r²SCAN gives a Fe7Mn(100) slab (I4/mmm) a surface energy of 2.3 J/m2.
r²SCAN gives an orthorhombic WSnO4(010) slab a surface energy of 0.3 J/m2.
r²SCAN gives a TiGeSi(010) slab (C2/c) a surface energy of 1.4 J/m2.
r2SCAN+rVV10 predicts that a PON9(100) slab (P21/c) has a surface energy of 0.1 J/m2.
r²SCAN predicts that an AlNiHf(0001) slab (P-62m) (NM calculation) has a surface energy of 2.3 J/m2.
r²SCAN gives the (103) surface of Fe3Pt2 (I4/mmm) a surface energy of 2.1 J/m2.
r2SCAN+rVV10 predicts that a La3SiTe2(103) slab (Fddd) has a surface energy of 0.7 J/m2.
r2SCAN+rVV10 predicts that a Ga2MgS4(101) slab (I-4) (remark: may be polar) has a surface energy of 0.7 J/m2.
r2SCAN+rVV10 gives a SiClF3(10-2) slab (P21) a surface energy of 0.1 J/m2.
r²SCAN predicts that a V3Si2O8(111) slab (Cmce) has a surface energy of 1.6 J/m2.
DFT-LDA predicts that a BiAlMg14(10-11) slab (P-6m2) has a surface energy of 0.7 J/m2.
r²SCAN gives the (043) surface of Pr4Mg5Ge6 (Cmc21) a surface energy of 1.1 J/m2.
r2SCAN+rVV10 predicts that an AlNaS2(211) slab (I-42d) has a surface energy of 0.8 J/m2.
r²SCAN predicts that a Ga3Co4Ge(2-1-13) slab (R3) has a surface energy of 1.6 J/m2.
r²SCAN gives a Ga5Ni3Hf2(132) slab (Cmc21) (NM calculation) a surface energy of 1.6 J/m2.
r²SCAN predicts that an AlSrSiN3(110) slab (Cc) (remark: may be polar) has a surface energy of 1.6 J/m2.